{"formula": "GaB4As2P2Sb", "sg": "P1", "xc": "DFT-PBEsol", "mean clamped-ion dielectric constant": 11.41, "static refractive index n(0) averaged over directions": 3.377}
{"formula": "triclinic NaSr2InI4Br2", "sg": "P1, triclinic", "xc": "DFT (r2SCAN)", "mean clamped-ion dielectric constant": 3.399, "static refractive index n(0) averaged over directions": 1.844}
{"formula": "LuZn3InO6", "sg": "R3m", "xc": "r²SCAN+D3(BJ)-ATM", "mean clamped-ion dielectric constant": 4.272, "static refractive index n(0) averaged over directions": 2.067}
{"formula": "Sc2PbHfO6", "sg": "R3", "xc": "AM05+U", "mean clamped-ion dielectric constant": 5.395, "static refractive index n(0) averaged over directions": 2.323, "optical anisotropy Δn (ne − no)": -0.067}